First-principles data

1. C at the Σ9 (114)[1-10] symmetric tilt grain boundary in bcc W, 1.17 solute atoms per nm²: RPBE (remark: the same calculation in r2SCAN missed its lab check) segregation energy from its most stable site in bulk W (negative if bound) (most stable site) -2.90 eV